* gallium mononitride, Cd-Li pair (Cd_Ga–Li_i), charge +1, spin 1/2, about Cs symmetry, nucleus: N with 4 Ga at 1.94 to 1.95 Å, 2.98 Å from the atom with the most spin, mean of 2 alike: HSE06 hybrid DFT ¹⁴N principal hyperfine coupling constant (smallest in magnitude) -0.80 MHz, principal component of A(¹⁴N) with the second-largest magnitude -0.81 MHz, largest-magnitude principal value of the ¹⁴N hyperfine tensor 9.86 MHz, core contribution to A_iso(¹⁴N) -3.59 MHz
* gas-phase ligand-exchange reaction YCl3 + SiH2I2 → YCl2I + SiH2ClI: transition-state theory with Eckart tunneling on r2SCAN-D4//ωB97X-D3(BJ) (remark: not checked against measurements) log10 k at 100 °C (high-pressure limit, k in cm³ molecule⁻¹ s⁻¹) -16.4, log10 k at 200 °C (high-pressure limit, k in cm³ molecule⁻¹ s⁻¹) -16.1, log10 k at 300 °C (high-pressure limit, k in cm³ molecule⁻¹ s⁻¹) -15.9, log10 k at 400 °C (high-pressure limit, k in cm³ molecule⁻¹ s⁻¹) -15.7